intermediate 2 of the F⁻-induced Si-O bond cleavage of SiF₃-OSiH₃, a cluster model of SiO₂, in water, 6 further explicit waters, etchant at 1 mol/L, associative path; at this point: adduct | B3LYP-D4/C-PCM | Si–O distance to the leaving group: 1.741 Å
the second transition state in the aqueous cleavage of the Si-O bond of Si(OSiH3)3-OH (a cluster model of SiO2) by water (helped by H2PO4⁻), 3 further explicit waters, etchant at 1 mol/L, associative path; at this point: H transfer | B3LYP-D4/C-PCM | Si–O distance to the leaving group: 1.700 Å | magnitude of the imaginary wavenumber: 353 cm^-1
first transition state in the aqueous cleavage of the Si-O bond of Si(C(CH3)3)(OH)2-OSiH3 (a cluster model of a low-k film or a silane's monolayer) by HF2⁻, 3 further explicit waters, etchant at 1 mol/L, associative path; at this point: Si-F forms | B3LYP-D4/C-PCM | Si–O distance to the leaving group: 1.683 Å | magnitude of the imaginary wavenumber: 150 cm^-1 | forming Si–F bond distance: 2.233 Å | angle θ between the incipient bond and the bond to the leaving group (LG): 167 degrees
intermediate in the aqueous cleavage of the Si-O bond of Si(OH)3-OPO(OH)2 (a cluster model of phosphosilicate glass) by water (helped by NH3), 3 further explicit waters, etchant at 1 mol/L, associative path; at this point: adduct | B3LYP-D4/C-PCM | Si–O distance to the leaving group: 1.827 Å